Computed values

F(O) in ordered Hf0.5Zr0.5O2 (P-1) (at the 2i position of the ordered alloy, a site surrounded by 1 Hf, 2 Zr and 1 O atoms at 2.20 Å on average, under growth where the defect forms most readily, with F and O chemical potentials of -4.97 and -5.42 eV relative to their elemental values) was studied in r2SCAN with HSE06 band edges + a polaron self-interaction correction (remark: not checked against measurements), where its defect formation energy at the valence band maximum (q = 0) equals 0.70 eV.
The reaction AsH3(g) → AsH2* + H* (dissociative adsorption; AsH2 goes to the Ga atom and H to the Si atom) at the two atoms of one dimer (bare Si and bare Ga) on bare Si(001)-2×1 surface (2.36 nm² surface cell) was studied in r2SCAN+rVV10, where its zero-point correction to ETS, with the separated reactants as the zero of energy equals -0.06 eV and its zero-point energy correction to the reaction energy from the separated reactants to the product equals 0.04 eV.
Within r2SCAN with semicore states, an O atom (bonded to 2 In and 1 Ga at 1.85 to 2.14 Å) in amorphous ternary oxide containing indium and gallium in a mole ratio of 3 to 1 (non-defective cell, melt-quench realization 1) (remark: such values missed their lab check; a learned potential made the glass) is found to have a C_Q(¹⁷O) of 6.09 MHz.
Within r2SCAN, a single Cl-for-O substitution in amorphous-phase Ga2O3 (charge -1, as a chloride ion, with two electrons trapped near it, with Cl bonded to Ga at 2.33 Å, Ga at 2.40 Å) (remark: a learned potential made the glass) is found to have a highest local vibrational mode frequency of the defect (harmonic, frozen host) of 268 cm-1 and a Bader charge of that Cl of -0.67 e.
an O vacancy with 2 of its neighboring O swapped for 2 N, near the a-HfO2/a-InGaZn4O7 interface (0.6 Å into the a-InGaZn4O7 from interface 1) was studied in HSE06 (remark: one site in one model; one charge is only metastable; the glass itself may hold the carrier; the defect moves or rebonds away from this site; includes a wider rearrangement of the stack; this method missed its lab check), where its (+2/+1) charge transition level above the VBM of amorphous InGaZn4O7 equals 3.10 eV.
Within HSE06, interstitial Ge in diamond-cubic Ge (Fd-3m) (at the measured lattice, charge +1, spin 1/2, about Cs symmetry, nucleus: Ge with 4 Ge at 2.44 to 2.45 Å, 5.68 Å from the atom with the most spin, mean of 2 alike) (remark: this charge is never the stable one; the isotropic part lacks core polarization) is found to have an isotropic component of the germanium-73 hyperfine tensor of -11.2 MHz and a uniaxial part (A∥ − A_iso)/2 of the Ge-73 hyperfine tensor of -1.31 MHz.
Within scalar-relativistic CCSD(T), an isolated neutral Ag–Os atom pair (unrestricted formalism, lowest electronic state obtained) (remark: unlike r2SCAN's) is found to have a net unpaired electron count at an internuclear distance of 1.8 Å of 5.
Within transition-state theory on HSE06-D3(BJ)//r2SCAN+rVV10, the reaction O-[C3H9Si]* + WCl5 → O-WCl4* + [C3H9Si]Cl at a full inhibitor layer of (dimethylamino)trimethylsilane (bound by SiMe3(NMe2) + H* → SiC3H9* + C2H7N; 2.8 per nm²), less one molecule per cell, on amorphous SiO2 with 4.1×10¹⁴ OH/cm² (10 Pa gas pressure, 1.45 nm² cell) (remark: not checked against measurements; an unconfirmed saddle; one patch of a glass that a learned potential made; the slab has a lower form; with estimated vibrations) is found to have a log10(r_net / s⁻¹) per site at 250 °C, competing reactions neglected of -9.1, a log10(r_net / s⁻¹) per site at 400 °C, competing reactions neglected of -7.2 and a log10(r_net / s⁻¹) per site at 550 °C, competing reactions neglected of -5.9.
Within LAK + Landauer transport, the fcc Rh(111)/Ta-terminated rocksalt TaN(111)/fcc Rh(111) heterostructure with a TaN thickness of 7 atomic planes (bottom layer first, near-coincidence cell with 4, 3 and 4 surface unit cells, strain no more than 0.1%, twist angles between neighbouring crystals' close-packed directions θ1 = 30°, θ2 = 30°, parallel lead orientations (no twin)) (remark: the same calculation in r2SCAN missed its lab check on sharp joins of pure metals; an idealized interface) is found to have a specific resistance of 1.32 fΩ m², a mean electron reflection probability of 74.6 % and a Landauer conductance per unit cross-sectional area of 0.5659 ×10¹⁵ S/m².
An ordered monolayer of the sulfonic acid C12H26O3S (R-SO3H → RSO3* + ½ H2, R = dodecyl) on clean Mo(110) single-crystal surface (coverage 4.77 molecules nm⁻², 1 per surface cell) was studied in BEEF-vdW on rev-vdW-DF2 geometries (remark: this kind of calculation missed its lab check; such changes were mostly too negative), where its overlayer-induced change in work function ΔW equals -2.90 eV.
Within CCSD(T)//ωB97X-D3(BJ), the gas-phase dissociative electron attachment e⁻ + SOF4 → SF4 + O⁻ (remark: not checked against measurements) is found to have a reaction threshold energy from thermochemistry at 0 K of 2.30 eV.
LaZn2 (Imma) (r²SCAN geometry, a < c < b setting) was studied in r2SCAN + SOC + Boltzmann transport with a constant mean free path (remark: the same calculation in r2SCAN missed its lab check), where its 295 K Hall concentration (unsigned, from the mean Hall coefficient) equals 7.27 ×10²² cm⁻³ and its Hall mobility at 295 K normalized to a 1 nm mean free path equals 0.590 cm²/Vs.
Within r2SCAN, Si(i) in Si (silicon) (defect charge of 0) (remark: such values missed their lab check; one k-point can split like atoms by about 0.3 eV; the frozen core may make Si's shifts 10 to 20% too large) is found to have an initial-state EB(defective) − EB(pristine) for Si 2p, averaged over 4 atoms 4.4 Å from the defect center of 0.06 eV.
Within r2SCAN+rVV10 with HSE06 band edges, C(i) in trigonal tellurium (P3121) (chemical potentials referenced to the elemental phases) (remark: an unsure finite-size correction; a lower state may be missing; not checked against measurements) is found to have an energy of defect formation with the Fermi level at the gap centre of 4.36 eV and a lowest-formation-energy charge state at midgap of 0.00 e.
Within B2GP-PLYP-D3(BJ)//ωB97X-D3(BJ), the gas-phase dissociation Ta(NtBu)(NEt2) → Ta(NEt2) + NtBu (remark: not checked against measurements; spin-contaminated) is found to have a BDE(0 K) of 6.34 eV.
Within r2SCAN+rVV10, the reaction Hf(NEtMe)4 → C12H31HfN4* + H* (by C-H scission, on the surface's metal atoms; Hf(NEtMe)4 = tetrakis(ethylmethylamido)hafnium) on clean TiN(100) surface (1.16 nm² supercell) (remark: crowded by its periodic images) is found to have an atoms-in-molecules (AIM) charge of the reacting C atom at the transition state of 0.15 e and an atoms-in-molecules (AIM) charge of the reacting H atom at the transition state of -0.32 e.
rock salt Al0.67Sc0.33N with Ti on 6.25% of the cation sites and compensating vacancies on 2.08% of the cation sites (stress-free, one quasi-random Al28Sc16Ti3N48 cell) was studied in r2SCAN+rVV10, where its mean net Bader charge of Al equals 2.52 e, its mean net Bader charge of Sc equals 1.89 e, its mean net Bader charge of Ti equals 2.08 e and its mean net Bader charge of N equals -2.23 e.
the gas-phase dissociative ionization e⁻ + B(OMe) → B⁺ + OCH3 + 2 e⁻ was studied in ωB97M-V//ωB97X-D3(BJ) (remark: not checked against measurements), where its reaction threshold energy from thermochemistry at 0 K equals 14.56 eV.
Within LDA, Al- and Nb-codoped o-HfO2 (Pca2₁), Al at 12.5% and Nb at 12.5% of the cation sublattice (zero external stress, one special quasi-random Hf24Al4Nb4O64 cell, domain-wall-free switching with interchange of the spacer and polar layers) (remark: the same calculation in r2SCAN+rVV10 missed its lab check; real films switch at far lower fields) is found to have a homogeneous-switching coercive field from the path's steepest slope, forward of 9.1 MV/cm and an intrinsic switching field from the maximum slope of the energy path, backward of 9.4 MV/cm.
Within r2SCAN-D4//ωB97X-D3(BJ), the gas-phase ion-pair formation e⁻ + TiCl3(NC4H8) → TiCl2(NC4H8)⁺ + Cl⁻ + e⁻ (ligand: pyrrolidino) (remark: not checked against measurements) is found to have a reaction threshold energy from thermochemistry at 0 K of 8.02 eV.
the gas-phase reaction [YI3]2 → 2 YI3 was studied in a collision-limit estimate on r2SCAN-D4//PBE0-D3(BJ) (remark: not checked against measurements), where its log10(k∞,max/s⁻¹) at 200 °C equals -1.7, its log10(k∞,max/s⁻¹) at 300 °C equals 1.9 and its log10(k∞,max/s⁻¹) at 400 °C equals 4.5.
Within ωB97M-V/C-PCM//B3LYP-D4, the aqueous cleavage of the Si-O bond of Si(OH)2-O in the ring Si(OH)2O(SiH2O)3 (a cluster model of SiO2) by water (helped by H3PO4) (microsolvated by 3 extra waters, 1 mol/L etchant, associative route) (remark: this method missed its lab check; the change with temperature is unreliable) is found to have a log₁₀(k_TST/s⁻¹) per bond (80 °C, [etchant] = 1 M) of -4.7 and a log₁₀(k_TST/s⁻¹) per bond (160 °C, [etchant] = 1 M) of -3.8.
the reaction in water in which peracetic acid oxidizes the Si–Si bond of Si(SiH3)(OH)2–SiH3 (a molecular model of silicon) (3 extra explicit H2O, [etchant] = 1 M, multistep oxidation pathway) was studied in ωB97M-V/C-PCM//B3LYP-D4 (remark: this method missed its lab check; the change with temperature is unreliable), where its log₁₀(k_TST/s⁻¹) per bond (80 °C, [etchant] = 1 M) equals -1.5.
Within r2SCAN, Sb_Si at the (114)[1-10] symmetric tilt grain boundary in C11b MoSi2 (Si substitutional site, 3.0 Å off the boundary plane, 1 solute/0.81 nm²) (remark: not checked against measurements) is found to have a ΔE_seg from a substitutional site in bulk MoSi2 (negative = attractive) of -0.24 eV.